Simulation summary

According to r2SCAN, Hf2V2C3 (C2/m) has an optical reflectivity R at 450 nm of 40 %, an optical reflectivity R at 550 nm of 46 %, an optical reflectivity R at 633 nm of 53 % and an optical reflectivity R at 650 nm of 53 %.
According to HSE06, Th2CCl3 (C2/m) has a computed band gap of 0.7 eV.
At the r2SCAN level, Er5Si4 (Pnma) shows an unscreened intraband plasma energy of 1.75 eV, a lowest of the three principal unscreened plasma energies of 1.29 eV, a lowest volume plasmon energy Ep of 15.19 eV, a total solar absorptance of an opaque surface of 52 %, a light transmittance τv of a 10 nm layer of 25 % and a hyperbolic spectral bandwidth Δ(ħω) of 0.00 eV.
At the r2SCAN+U level, LaPrCr2O8 (I-4m2) shows a hole effective mass in the ab plane of 4.6 mₑ and a c-axis hole effective mass of 4.7 mₑ.